{"formula": "Ga1 Mg1 Zr6", "sg": "Fm-3m, #225", "xc": "DFT (r2SCAN)", "volume [Å³/atom]": 21.4}
{"formula": "Cs1 N4 Zr3", "sg": "R-3m, #166", "xc": "DFT (r2SCAN)", "density [g/cm³]": 6.52, "energy above competing phases [meV/atom]": 50, "cohesive energy [eV/atom]": 6.14, "states at Fermi level [per eV per atom]": 0.20}
{"formula": "As3 Cs1 In2 Zn1", "sg": "P4_2/mmc, #131", "xc": "r2SCAN+rVV10", "formation energy [eV/atom]": -0.47}
{"formula": "Rh3 Sr2", "sg": "Cmce, #64", "xc": "DFT (r2SCAN)", "theoretical band gap [eV]": 0.00}
{"formula": "Li1 Mo1 O6 V1", "sg": "P-1, #2", "xc": "DFT (r2SCAN)", "density [g/cm³]": 3.97, "energy above competing phases [meV/atom]": -1, "cohesive energy [eV/atom]": 5.54}
{"formula": "MnZn7In16Sn8Sb31I", "sg": "P1", "xc": "r2SCAN+rVV10", "density [g/cm³]": 5.64, "energy above competing phases [meV/atom]": 35, "cohesive energy [eV/atom]": 2.83, "states at Fermi level [per eV per atom]": 0.00}
{"formula": "Ca2C3", "sg": "I-43d", "xc": "DFT (r2SCAN)", "shear modulus [GPa]": 40, "Young's modulus [GPa]": 101}
{"formula": "As3 Ga4 Sb1", "sg": "P-43m, #215", "xc": "hybrid DFT (HSE06)", "theoretical least direct gap [eV]": 0.83, "theoretical band gap with spin-orbit coupling [eV]": 0.67, "experiment": "GaAs0.75Sb0.25 (alloy, F-43m): band gap = 1.08 eV (film, 300 K, photoemission)"}
{"formula": "SrDy3Si4", "sg": "P21/m", "xc": "r2SCAN+rVV10", "density [g/cm³]": 6.32, "energy above competing phases [meV/atom]": 37, "states at Fermi level [per eV per atom]": 0.49}
{"formula": "Be2 Ge1 P4 Si1", "sg": "I-4, #82", "xc": "HSE06 with spin-orbit coupling where it matters, at 300 K", "density-of-states mass of the holes in HSE06 [mₑ]": 0.68}
{"formula": "Ag1 Te2 Y1", "sg": "P-3m1, #164", "xc": "r2SCAN+rVV10", "bulk modulus [GPa]": 31}
{"formula": "Ga1 Pt1 Zn2", "sg": "P6_3/mmc, #194", "xc": "r2SCAN+rVV10", "shear modulus [GPa]": 49, "Young's modulus [GPa]": 132}